Simulation summary

| Formula | Case | Functional | Remark | Indium 3d core-level binding energy minus its mean value in the film without defects [eV] |
|---|---|---|---|---|
| amorphous-phase InGaZnO4 | In atom (with a share of the trapped electrons; neighbours O at 2.21, 2.22, 2.22 and 2.25 Å; H at 1.97 Å; nearest metal In at 2.87 Å; 1.97 Å from the defect) at an O vacancy holding one H (charge -1; as H on metal; the missing O was bonded to 2 In and 1 Zn; nearest metals In at 2.0 Å, In at 2.1 Å, Zn at 2.4 Å, Ga at 2.8 Å and Ga at 2.9 Å) | r²SCAN ΔSCF | not checked against measurements; a learned potential made the glass; metals trap two of the electrons, and in HSE06 such forms are almost never as stable as charge +1; without the cell's charged background, about 0.2 eV higher per unit of positive charge | -0.24 |